NbZrCN in R3m by DFT (PBEsol) -> 300 K lattice-scattering resistivity in the basal plane 19.25 uOhm cm, ρph(300 K) along c 28.20 uOhm cm, λ 0.695, conduction-electron mean free path at 300 K 4.472 nm
Ti2ZnGe3 in Amm2, +1% biaxial strain in the (100) plane by r2SCAN meta-GGA -> average volume per atom 15.9 Å³ per atom
Ca2SbH in P4/nmm by PET-MAD-S 1.6 (machine-learned potential) -> elastic tensor component C44 23.71 GPa, Hill-averaged Poisson ratio 0.201, polycrystalline P-wave velocity 4.770 km/s, shear sound speed (polycrystalline) 2.917 km/s, θD from elastic constants 338.1 K
CsLuSeTe in R3m by DFT (PBEsol) -> static dielectric constant ε0 13.7
B6P2AsSb3 in P3m1, -2.4% biaxial strain in the (10-10) plane by r2SCAN meta-GGA -> average volume per atom 14.6 Å³ per atom
In2PdClBr3 in Amm2 by DFT (PBEsol) -> average volume per atom 31.1 Å³ per atom
ordered Mg0.5Cd0.5SiSbAs in C2 by mBEEF -> average volume per atom 26.7 Å³ per atom
Ga3AlP3N in Amm2 by GFN1-xTB (tight binding) (remark: without LO-TO splitting) -> highest optical phonon frequency at Γ 366 cm-1
SrPtGa2 in R-3m by PET-OMat-S (machine-learned potential) -> elastic tensor component C44 25.22 GPa, Hill-averaged Poisson ratio 0.318, polycrystalline P-wave velocity 3.540 km/s, shear sound speed (polycrystalline) 1.830 km/s, θD from elastic constants 215.3 K
ordered Mg0.8Zn0.2Se in R3m, at 6 GPa by r2SCAN meta-GGA -> minimum optical phonon frequency ω_min at the Γ point (imaginary modes negative) 28.41 cm-1, average high-frequency dielectric constant 4.653, long-wavelength refractive index n∞ averaged over polarisation directions 2.157, signed birefringence (nε − nω) -0.028
ordered KBa0.5Sr0.5I3 in R3, -0.5% biaxial strain in the (0001) plane by r2SCAN0 -> computed band-gap energy 6.12 eV
barium trisulfide in Aea2, -2.4% uniaxial strain along [010] by DFT-LDA -> total energy per atom referenced to zero strain 1.773 meV/atom, σ (uniaxial, tension positive) -0.836 GPa
MoZn2Ga in P4/mmm by PET-OMat-S (machine-learned potential) -> minimum optical phonon frequency ω_min at the Γ point (imaginary modes negative) 130.2 cm-1
CoPt4 in I4/m by DFT (PBEsol) -> B0 270 GPa
HfZrTa2Ge2 in I4mm by HSE06 hybrid DFT -> computed band-gap energy 0.00 eV
In2Al5N4As3 in R3m by DFT (PBEsol) -> average volume per atom 15.7 Å³ per atom